Computed values

Compound & Case & Theory & Remark & Result \\
\hline
p(2×2) asymmetric-dimer reconstruction of clean Si(100) & surface Si atom (bonded to 3 Si, and to W of the adsorbate; 0.3 Å below the adsorbate-free surface's top heavy atom) beside reacted WOCl4 (split into Cl2OW (on Si) and 2 × Cl (on Si)), adsorbate coverage of 0.85 per nm² & r2SCAN ΔSCF on r2SCAN+rVV10 geometries & its lab check passed, but had no case like this; other products may be lower & binding energy Eb of the silicon 2p3/2 level with respect to the vacuum level of the surface without adsorbates (calibrated to one measured line) 104.39 eV; ΔEB(Si 2p3/2) relative to the substrate line 0.15 eV; initial-state part of BE(Si 2p3/2) − BE(substrate Si 2p3/2) 0.06 eV; final-state contribution to the Si 2p3/2 core-level shift relative to the substrate peak 0.09 eV \\
α-cristobalite SiO2(101) surface with 4.9 single silanol groups per nm² & Si atom (in C6H15O3Si; bonded to 3 O, and to O of the surface) of the adsorbed product of the step O-H* + Si(OEt)4 → O-Si(OEt)3* + EtOH, adsorbate coverage of 0.61 per nm² & PBEsol ΔSCF on r2SCAN+rVV10 geometries & its lab check passed, but had no case like this; the product may have lower forms & binding energy Eb of the silicon 2p3/2 level with respect to the vacuum level of the surface without adsorbates (calibrated to one measured line) 108.08 eV; ΔEB(Si 2p3/2) relative to the substrate line -0.32 eV \\